We ran DD-RSH-CAM on Er_Mo in 2H-molybdenum diselenide (remark: this method missed its lab check) and found that its highest stable charge state is 0.00 e. When Pd_i in YAG (YAG) is calculated with DD-RSH-CAM (remark: a lower state may be missing; a further charge may be stable; the carriers may be the host's own; a charge may not be stable; this method missed its lab check), the highest stable charge state is 4 e. When Pt_i in zircon-type ZrSiO4 is calculated with r2SCAN with HSE06 band edges (remark: a further charge may be stable; a lower state may be missing), the highest stable charge state is 4 e. We ran r2SCAN+rVV10 with HSE06 band edges on Ag on Bi's site in rhombohedral Bi2Se3 in R-3m (remark: a further charge may be stable; this method missed its lab check) and found that its highest stable charge state is 0.00 e and its lower end of the stable charge-state range is -2 e. When interstitial Au in Bi3SbTe6 in R-3m (an ordered alloy) is calculated with HSE06 hybrid DFT (remark: a lower state may be missing; a charge may not be stable; a further charge may be stable; this method missed its lab check), the highest stable charge state is 1 e and the lower end of the stable charge-state range is -1 e. When Bi_Se in ordered GeSe0.25S0.75 in P-1, triclinic (alloy with ordered site occupancies) is calculated with HSE06 hybrid DFT (remark: not checked against measurements), the highest stable charge state is 1 e and the lower end of the stable charge-state range is -1 e. When Ag_i in B-niobium pentoxide is calculated with DD-RSH-CAM (remark: a further charge may be stable; a lower state may be missing; this method missed its lab check), the highest stable charge state is 5 e and the lower end of the stable charge-state range is 0.00 e. We ran r2SCAN+rVV10 with HSE06 band edges on Bi on Al's site in GaAlSb2 in P-4m2 (an ordered alloy) (remark: a charge may not be stable) and found that its highest stable charge state is 2 e. When Ag_i in ordered Ga0.875Al0.125As in F-43m, cubic (alloy with ordered site occupancies) is calculated with r2SCAN with HSE06 band edges (remark: a lower state may be missing), the highest stable charge state is 1 e and the lower end of the stable charge-state range is 0.00 e. When I_Te in rhombohedral bismuth telluride (substitutional site 3a, coordination number 6 with Bi ligands, mean bond length at the site 3.27 Å) is calculated with HSE06 hybrid DFT (remark: a further charge may be stable; this method missed its lab check), the highest stable charge state is 1 e and the lower end of the stable charge-state range is 0.00 e. When Sn_Sb in ordered AlSb0.75As0.25 in P-43m, cubic (alloy with ordered site occupancies) is calculated with DD-RSH-CAM (remark: a charge may not be stable; this method missed its lab check), the highest stable charge state is 1 e. We ran DD-RSH-CAM on Na_i in zinc-blende cadmium telluride in F-43m, cubic (remark: a lower state may be missing; this method missed its lab check) and found that its highest stable charge state is 1 e and its lower end of the stable charge-state range is 0.00 e. We ran DD-RSH-CAM on Li_i in ordered Mg0.5Zn0.5O in Pmc21, orthorhombic (alloy with ordered site occupancies) (remark: a lower state may be missing; this method missed its lab check) and found that its highest stable charge state is 1 e and its lower end of the stable charge-state range is 0.00 e. We ran r2SCAN with HSE06 band edges on Br_N in ordered Sc0.125Al0.875N in Cm, monoclinic (ordered compound, not a random alloy, Wyckoff site 2a, 4 × Al at d_avg = 1.94 Å) (remark: a further charge may be stable) and found that its highest stable charge state is 2 e and its lower end of the stable charge-state range is 0.00 e. When Cd_Sb in BiSbTe3 in P2/m, monoclinic (alloy with ordered site occupancies) is calculated with DD-RSH-CAM (remark: this method missed its lab check), the highest stable charge state is 0.00 e and the lower end of the stable charge-state range is -1 e. We ran HSE06 hybrid DFT on Au_In in ordered In0.5Al0.5P in P-4m2, tetragonal and found that its highest stable charge state is 1 e and its lower end of the stable charge-state range is -2 e. We ran r2SCAN with HSE06 band edges on interstitial Ar in Al7BN8 in Cm (an ordered alloy) (remark: the carriers may be the host's own; a lower state may be missing; a charge may not be stable) and found that its highest stable charge state is 4 e. When I_Se in ordered GeSe0.75S0.25 in P-1, triclinic (atomically ordered alloy, substitution at the 2i Wyckoff site, 3 neighbouring Ge atoms, average site–Ge distance 2.57 Å) is calculated with DD-RSH-CAM (remark: a charge may not be stable; a further charge may be stable; this method missed its lab check), the highest stable charge state is 1 e and the lower end of the stable charge-state range is -1 e. We ran DD-RSH-CAM on Mg_Ga in ordered Ga0.125Al0.875N in Cm, monoclinic (alloy with ordered site occupancies) (remark: a further charge may be stable; this method missed its lab check) and found that its highest stable charge state is 1 e. When I_S in zinc-blende ZnS in F-43m, cubic is calculated with HSE06 hybrid DFT (remark: this method missed its lab check), the highest stable charge state is 1 e and the lower end of the stable charge-state range is 0.00 e. When Co_Si in silicon carbodiimide nitride in Aea2, orthorhombic is calculated with HSE06 hybrid DFT (remark: a further charge may be stable; this method missed its lab check), the highest stable charge state is 1 e and the lower end of the stable charge-state range is -2 e. We ran DD-RSH-CAM on P_i in stibnite antimony trisulfide in Pnma, orthorhombic (remark: a lower state may be missing; this method missed its lab check) and found that its highest stable charge state is 5 e. When Ca on Sb's site in rhombohedral Sb2Te3 in R-3m is calculated with HSE06 hybrid DFT (remark: this method missed its lab check), the highest stable charge state is 0.00 e and the lower end of the stable charge-state range is -1 e. When In_Mg in ordered Mg0.5Zn0.5Se in P-4m2, tetragonal (alloy with ordered site occupancies) is calculated with r2SCAN+rVV10 with HSE06 band edges (remark: a further charge may be stable; this method missed its lab check), the highest stable charge state is 1 e and the lower end of the stable charge-state range is 0.00 e. When Au on Zn's site in Zn4SeS3 in P-43m (an ordered alloy) is calculated with r2SCAN with HSE06 band edges (remark: this method missed its lab check), the highest stable charge state is 1 e and the lower end of the stable charge-state range is -1 e. We ran r2SCAN with HSE06 band edges on Gd_Si in hafnon (hafnium silicate) (remark: the carriers may be the host's own; a charge may not be stable; this method missed its lab check) and found that its highest stable charge state is 3 e. We ran dielectric-dependent range-separated hybrid r2SCAN on Ga on B's site beside an adatom of H in free-standing monolayer h-BN and found that its most positive stable charge state is 1 e and its lowest accessible stable charge state q is -1 e. When H_i in ordered In0.25Al0.75As in P-43m, cubic (alloy with ordered site occupancies) is calculated with HSE06 hybrid DFT (remark: a lower state may be missing), the highest stable charge state is 1 e and the lower end of the stable charge-state range is -1 e. We ran HSE06 hybrid DFT on Sc_Zn in zinc-blende ZnTe (remark: this method missed its lab check) and found that its highest stable charge state is 1 e and its lower end of the stable charge-state range is 0.00 e. When As_i in rhombohedral lanthanum aluminate is calculated with DD-RSH-CAM (remark: a lower state may be missing; the guest may have taken a host atom's site; this method missed its lab check), the highest stable charge state is 5 e and the lower end of the stable charge-state range is -3 e. When Li_i in magnesium aluminate spinel in Fd-3m, cubic is calculated with r2SCAN with HSE06 band edges (remark: a lower state may be missing), the highest stable charge state is 1 e and the lower end of the stable charge-state range is 0.00 e. We ran DD-RSH-CAM on Mn_Ga in ordered Ga0.25Al0.75P in P-43m, cubic (alloy with ordered site occupancies) (remark: this method missed its lab check) and found that its highest stable charge state is 1 e and its lower end of the stable charge-state range is -1 e.